{"compound": "free-standing ZrO2 slab (parent phase: tetragonal P42/nmc, orientation: (100), cation layers: 8)", "system": "3.6 × 3.6 × 5.2 Å cell setting, +1.5% equibiaxial strain, adsorbate-free", "method": "HSE06 on r2SCAN+rVV10 geometries", "remark": "not checked against measurements; it may have no barrier to the lower form; only metastable; the k-mesh can miss a band edge", "electron affinity (from the bulk band edge, mean of both faces) [eV]": 2.01}
{"compound": "freestanding Hf0.5Zr0.5O2 membrane with (-111) faces and 10 cation layers, derived from the monoclinic P21/c polymorph", "system": "layered order with Hf and Zr each on every other plane, no surface passivation", "method": "r2SCAN+rVV10", "remark": "not checked against measurements; the k-mesh can miss a band edge", "electron affinity (from the bulk band edge, face with the higher vacuum level) [eV]": 2.98, "electron affinity (from the bulk band edge, face with the lower vacuum level) [eV]": 2.93}
{"compound": "free-standing HfO2 slab (parent phase: tetragonal P42/nmc, orientation: (110), cation layers: 6)", "system": "hkl relative to a 3.6 Å × 3.6 Å × 5.2 Å cell, unpassivated, symmetry enforced", "method": "one-shot HSE06 on r2SCAN+rVV10 orbitals and geometries", "remark": "not checked against measurements; keeps its phase only while its symmetry is held; the k-mesh can miss a band edge", "electron affinity (from the bulk band edge, mean of both faces) [eV]": 2.67}
{"compound": "freestanding TiO2 thin film with (100) surfaces and 10 cation layers derived from the orthorhombic α-PbO2-type structure (Pbcn)", "system": "clean slab, indexed to a 4.5 × 5.5 × 4.9 Å bulk cell", "method": "r2SCAN+rVV10", "remark": "not checked against measurements; the k-mesh can miss a band edge", "electron affinity (from the bulk band edge, mean of both faces) [eV]": 5.10}
{"compound": "a free-standing (10-10) film of 6 cation layers cut from wurtzite (P63mc) GaN", "system": "2×1 cell, with 1 NH3 taken up on each face per 33 Å² cell", "method": "r2SCAN+rVV10", "remark": "not checked against measurements; sensitive to the arrangement of H; the k-mesh can miss a band edge", "electron affinity (from the bulk band edge, mean of both faces) [eV]": 3.12}
{"compound": "a free-standing (100) film of 6 cation layers cut from rutile (P42/mnm) SnO2", "system": "at -2% biaxial strain, bare", "method": "HSE06 on r2SCAN+rVV10 geometries", "remark": "not checked against measurements; the k-mesh can miss a band edge", "electron affinity (from the bulk band edge, mean of both faces) [eV]": 6.26}
{"compound": "freestanding ZnO thin film with (10-10) orientation and 6 cation layers derived from the wurtzite structure (P63mc)", "system": "2×1 cell, with 2 × (O replaced by 2 F) on each face per 34 Å² cell", "method": "one-shot HSE06 on r2SCAN+rVV10 orbitals and geometries", "remark": "not checked against measurements; the k-mesh can miss a band edge", "electron affinity (from the bulk band edge, mean of both faces) [eV]": 6.44}